Simulation summary

PBEsol predicts that antifluorite sodium selenide (+2% biaxial strain in (110), no Poisson relaxation) has a static k value of 7.6. PET-OMat-S+D3(BJ) (machine-learned potential) gives Ga2AlBN4 (No. 6) a mean atomic volume of 9.7 Å³/atom. PBEsol predicts that fluorite-type nickel disilicide has a density of electronic states g(E) within roughly 0.2 eV on either side of the Fermi level of 0.294 states/eV per atom and a Fermi velocity averaged over the Fermi surface of 6.663 10⁵ m/s. PET-OMat-S (machine-learned potential) gives PbPdCo2O4 (No. 10) a mean atomic volume of 11.7 Å³/atom. PBE predicts that PtNi3Ge4 (No. 6) (+1% biaxial strain in (100), no Poisson relaxation) has a ⟨dNN⟩ of 2.404 Å, a shortest bond length from Pt to its first coordination sphere of 2.466 Å and a longest Pt bond length in the first coordination shell of 2.959 Å. vdW-DF-cx gives MnWCoNi (No. 69) (+1.5% biaxial strain in (001), no Poisson relaxation) a Fermi-level density of states of 1.344 states/eV per atom. PBE predicts that MnCo4Ni3 (No. 115) has a density of electronic states g(E) within roughly 0.2 eV on either side of the Fermi level of 0.920 states/eV per atom, a spin polarisation of the electronic states near the Fermi level of -29.72 % and a max. atomic spin moment ms of 3.005 μB. r2SCAN predicts that SnGeSe2 (R-3m) (+1% biaxial strain in the (0001) plane, other dimensions held) has an E_strained − E_unstrained of 1.969 meV/atom and an average in-plane stress (tensile positive) of 1.254 GPa.